Crystal; Space group; System; Method; Remark; Result
silver aluminum telluride; I-42d, tetragonal; -; DFT-r2SCAN; -; E_form -0.44 eV/atom
Er₆Ni₂Ga; Immm, orthorhombic; -; DFT-r2SCAN; -; "ratio of the second-largest to the largest principal plasma energy 0.83; solar absorptance αs (flat surface) 42 %; visible light transmittance of a film 10 nm thick 26 %; plasmonic quality factor −ε1/ε2 at 633 nm 0.17; 633 nm reflectivity 57 %; reflectance contrast between polarisations at 633 nm 10 points"
Zr₅Al₃; I4/mcm, tetragonal; -; DFT-r2SCAN; -; bulk modulus B0 107 GPa
NaFe2Mo2O8(OH)·H2O; Cm; -; DFT-r2SCAN; -; E_form -1.73 eV/atom
Ag2MgO4; I41/amd; -; r2SCAN+U; -; bulk modulus B0 76 GPa
tristrontium silicate; I4/mcm, tetragonal; (101) facet; DFT-r2SCAN; -; E_vac − E_VBM 4.47 eV
potassium nitrate phase II; -; (100) facet; r2SCAN+rVV10; -; surface energy per unit area 0.24 J/m2
orthorhombic indium vanadate; -; -; DD-r2SCANH with spin-orbit coupling; -; calculated bandgap 5.88 eV
Fe₄Al₃; I4/mmm, tetragonal; -; DFT-r2SCAN; -; "G 74 GPa; E-modulus 190 GPa"
Y2AgAl3; R-3m; -; DFT-r2SCAN; -; "imaginary part of the interband dielectric function averaged over 800–2500 nm 33.0; mean absorption cross section per unit volume of a small sphere in water at wavelengths from 700 to 1350 nm 6.2 μm² per μm³; mean absorption cross section per unit volume of a small sphere in water at wavelengths from 400 to 700 nm 18.3 μm² per μm³"
HfTe4; P4/mcc; -; r2SCAN+rVV10; -; "mean free path above which phonons carry half of the heat at 300 K (Boltzmann transport, r²SCAN) 47.0 nm; 4-phonon to total scattering rate ratio for heat-carrying modes (phonon BTE, r2SCAN, 300 K) 3.0 %"
SrCaSn; Pnma, orthorhombic; (102) facet; DFT-r2SCAN; -; surface energy per unit area 0.73 J/m2
GaGe₂Sb; I-42d, tetragonal; -; r2SCAN+rVV10; -; "smallest zone-centre mode Grüneisen parameter γi (ω > 50 cm⁻¹) -1.84; mode Grüneisen parameter γi for the highest zone-centre optical mode 1.47; pressure coefficient of the highest-frequency Raman mode 6.90 cm⁻¹ per GPa; dω/dP of the highest-frequency Γ-point mode 6.90 cm⁻¹ per GPa; maximum zone-center phonon frequency without the nonanalytic correction 280 cm-1; bulk modulus from hydrostatic compression 60 GPa"
ZnIn₂SnO₆; R3, rhombohedral; -; r2SCANh; without LO-TO splitting; highest phonon wavenumber at q = 0 (without LO–TO splitting) 652 cm-1
LaNi2Ge2; C2/c; -; DFT-r2SCAN; -; "square root of the Fermi-surface average of v_F² 3.23 10⁵ m/s; middle plasma frequency divided by the lowest 1.11"
Sc₃FeAl₃Ge₂; P-62m, hexagonal; -; DFT-r2SCAN; -; magnetic moment per atom 0.00 μB/atom